First-principles data

We ran rev-vdW-DF2 on the band of the O-H stretch of OH bonded to Hf and Si (one mode per cell) at the reacting site after the step O-HfCl(OH)2* + H2O → O-Hf(OH)3* + HCl (earlier: HfCl4 binds at O-H and loses Cl as HCl, then H2O replaces the grafted group's Cl with OH, releasing HCl (twice)) on Q³ α-cristobalite SiO₂(101) surface (4.9 SiOH nm⁻²) (cell covering 1.6 square nanometres) (remark: not checked against measurements; the product may have lower forms) and found that its infrared intensity (per cell, field normal to the surface) is 13 km/mol.
When substitutional Sn on the Hf site adjacent to substitutional W on the Hf site in monoclinic HfO₂ in P2₁/c (charge +1, spin 1/2, about C1 symmetry, nucleus: Hf with 7 O at 2.03 to 2.24 Å, 3.29 Å from the atom with the most spin) is calculated with PBEsol on HSE06 geometries, the net spin on the atom (in its Voronoi cell) is 0.001 electrons.
When the reaction SiH3CH3(g) → SiH3* + CH3* (dissociative adsorption) at two top atoms that face each other across a trough (bare Si and bare Si) on Si(110) surface with all other surface sites capped by H (cell cross-section 1.25 nm² parallel to the surface) is calculated with transition-state theory on rev-vdW-DF2//r2SCAN+rVV10 (remark: r2SCAN+rVV10 missed its lab check on barriers), the log10 of the rate of crossing the barrier in s⁻¹ (from the gas at 1 Torr, per free site, 400 °C) is -0.6, the log10 of the rate of crossing the barrier in s⁻¹ (from the gas at 1 Torr, per free site, 600 °C) is 0.0, the log10 of the rate of crossing the barrier in s⁻¹ (from the gas at 1 Torr, per free site, 800 °C) is 0.5, the log10 of the rate of crossing the barrier in s⁻¹ (from the gas at 1 Torr, per free site, 1000 °C) is 0.8, the log10 of the rate constant of crossing the barrier in s⁻¹ (from the adsorbed state, 400 °C) is 7.1 and the log10 of the rate constant of crossing the barrier in s⁻¹ (from the adsorbed state, 600 °C) is 7.9.
When the adsorbed product of the step SiCl3* → SiCl2* + Cl* (earlier: Si2Cl6 dissociates at its bond to SiCl3; SiCl3 = trichlorosilyl) on bare α-Al₂O₃ (0001) substrate (coverage = 0.73/nm2) is calculated with r2SCAN on r2SCAN+rVV10 geometries (remark: the product may have lower forms), the shift of the vacuum level by the adsorbate (relative to the adsorbate-free surface) is 0.87 eV.
When substitutional Te on the O site in c-In₂O₃ (net magnetization 1 μB (q = +5), 0 μB (q = +4)) is calculated with r2SCAN (remark: one charge is never the lowest (negative U); it has rearranged away from the named sites; an unsure charge correction; one charge would lose its carrier to a band; the host also self-traps holes; such energies were too low in their lab check), the vertical photoionization energy (hole release from charge +5) is 0.76 eV.
When the gas-phase dissociative ionization e⁻ + Co(NH2)(chd) → Co(chd) + NH2⁺ + 2 e⁻ (chd: 1,3-cyclohexadiene) is calculated with CCSD(T)//ωB97X-D3(BJ) (remark: not checked against measurements; a ground state's spin is unsure; spin-contaminated), the thermochemical threshold energy at 0 K is 14.74 eV.
When subsurface S (interstitial) at stepped Ru(101̄5) (1.0 S/nm², most stable site at a depth of 2.15–4.3 Å) is calculated with rev-vdW-DF2 (remark: a host atom moved far off its site; metastable, as a structure with a displaced host atom lies over 1 eV lower), the vibrational frequency of S in the fixed host (lowest of three modes) is 244 cm⁻¹, the vibrational frequency of S in the fixed host (middle of three modes) is 305 cm⁻¹ and the vibrational frequency of S in the fixed host (highest of three modes) is 556 cm⁻¹.
When a surface Zr atom (bonded to 6 O, and to O of the adsorbate; 1.4 Å below the adsorbate-free surface's top heavy atom; one of 2 alike) beside intact adsorbed O3 on bare monoclinic ZrO2(-111) (coverage 0.75 per nm²) is calculated with PBEsol ΔSCF on r2SCAN+rVV10 geometries (remark: its lab check passed, but had no case like this; less sure for a transition metal in a compound), the core-level Zr 3d5/2 binding-energy shift (relative to the substrate's own line) is -0.04 eV.
When 4H-SiC(000-1), with one H on each top C atom, after adsorbing 2.0 HCl per nm² (0.98 nm² cell) is calculated with r2SCAN+rVV10 (remark: a rebuilt layer, which a real surface needn't reach; on the hexagonally stacked one of this polytype's two terraces), the mean Bader charge (added Cl bonded to 1 Si) is -0.80 e and the mean Cl-Si bond length (added Cl bonded to 1 Si) is 2.113 Å.
We ran HSE06 on r2SCAN geometries on an H that isn't a hydroxyl's at an O vacancy holding one H (charge 0; with one electron trapped on metals) in amorphous indium gallium oxide with an atomic In:Ga ratio of 1:1 (remark: not checked against measurements; a learned potential made the glass; such forms are almost never the stable ones; some sites may ionize in a larger cell; some sites have a separate and much higher structure than the next lower charge's) and found that its isotropic ¹H hyperfine coupling (mean over 12 sites) is 35 MHz, its isotropic ¹H hyperfine coupling (lowest of 12 sites) is 5.0 MHz, its isotropic ¹H hyperfine coupling (highest of 12 sites) is 125 MHz, its scatter (1σ) of the isotropic ¹H hyperfine coupling (over 12 sites) is 41 MHz, its isotropic ¹H hyperfine coupling (mean over the 3 sites where it's bonded to 2 In) is 44 MHz and its isotropic ¹H hyperfine coupling (mean over the 5 sites where it's bonded to 1 In and 1 Ga) is 14 MHz.
We ran LAK on r2SCAN geometries on an H on metal at an O vacancy holding two H (charge 0) in a-InGaZnO₄ at a low density of 5.24 g/cm³ (remark: such values missed their lab check, which had only other elements; a learned potential made the glass; some sites include a lasting rearrangement of the glass) and found that its size of the quadrupole coupling C_Q of ²H (mean over 18 sites) is 0.068 MHz, its size of the quadrupole coupling C_Q of ²H (lowest of 18 sites) is 0.034 MHz, its size of the quadrupole coupling C_Q of ²H (highest of 18 sites) is 0.088 MHz, its scatter (1σ) of the size of the quadrupole coupling C_Q of ²H (over 18 sites) is 0.014 MHz, its size of the quadrupole coupling C_Q of ²H (mean over the 5 sites where it's bonded to 1 Ga and 1 Zn) is 0.076 MHz and its size of the quadrupole coupling C_Q of ²H (mean over the 3 sites where it's bonded to 1 In and 1 Zn) is 0.068 MHz.
When an O atom (neighbours In at 2.07 Å (which has 5 O), In at 2.12 Å (5 O), In at 2.18 Å (6 O), In at 2.22 Å (6 O)) in amorphous In-Ga-Zn oxide (In:Ga:Zn = 10:1:1) (defect-free, quenched sample 6) is calculated with r2SCAN ΔSCF (remark: not checked against measurements; a learned potential made the glass), the core-level O 1s binding-energy shift (relative to its element's mean in the defect-free film) is 0.13 eV.